DFT results

Calculations on Nᵢ migration in fcc iridium [Fm3̄m] (path: the lowest for long-range travel) with DFT (PBEsol) (remark: it may have changed its form; this method missed its lab check) yield an E_m under [100] uniaxial stress at -1% strain (most favourable orientation) of 2.069 eV.